DFT results

At the rev-vdW-DF2 level, outward hopping of B atoms at the Al-terminated (001) facet of θ-CuAl2 (1.4 B atoms/nm², from the most stable subsurface site within 2.15 Å of the surface to the most stable surface site) (remark: not checked against measurements; the highest saddle may be that of a move along the surface; not the effective barrier, as the route passes a lower minimum that would trap the atom) shows an ETS − EIS without zero-point energy of 0.57 eV.
According to rev-vdW-DF2, inward diffusion of H at the Sc-terminated ScSi(010) surface (axes c < a < b, the most weakly bound atom of an adsorbed layer of 10.3 H atoms/nm² (6 per cell), with the others left on the surface, from its most stable site up to 2.15 Å deep to that 2.15 to 4.3 Å deep) (remark: not checked against measurements; not the effective barrier, as the route passes a lower minimum that would trap the atom) has an ETS − EIS without zero-point energy of 0.18 eV.
According to rev-vdW-DF2, Cl out-diffusion at the Si-terminated C49-TiSi2(021) surface (axes a < c < b, 1.2 Cl atoms/nm², from its most stable site up to 2.37 Å deep to that on the surface) (remark: not checked against measurements; the real surface would probably be partly covered by its own adatoms; metastable, as a structure with a displaced host atom lies over 1 eV lower; the saddle leads to a state with a displaced host atom; not the effective barrier, as the route passes a lower minimum that would trap the atom) has an ETS − EIS without zero-point energy of 0.01 eV.
According to BEEF-vdW on rescaled rev-vdW-DF2 geometries, outward O diffusion at IrSi(011) (Si-terminated) (a, b, c labelled so that b < a < c, most weakly bound adatom of the O layer at 5.1 atoms per square nanometre (4 per cell), all other adatoms left adsorbed, from the lowest-energy site between 2.15 and 4.3 Å deep to the lowest-energy site no deeper than 2.15 Å) (remark: not checked against measurements; the layer reconstructs the surface, and other reconstructions may be lower; a whole plane shifted sideways, so it may depend on the slab's size; metastable, as a structure with another adatom moved lies lower; the saddle leads to a state with a displaced host atom; the saddle leads to a state with another adatom moved; not the effective barrier, as the route passes a lower minimum that would trap the atom) has an ETS − EIS without zero-point energy of 0.71 eV.
According to rev-vdW-DF2, outdiffusion of atomic silicon at the aluminum/nickel-terminated NiAl(110) surface (1.4 Si nm⁻², emergence from the most stable subsurface site (2.15–4.3 Å deep) to the most stable surface site) (remark: not checked against measurements; metastable, as a structure with a displaced host atom lies over 1 eV lower; not the effective barrier, as the route passes a lower minimum that would trap the atom) has an ETS − EIS without zero-point energy of 0.07 eV.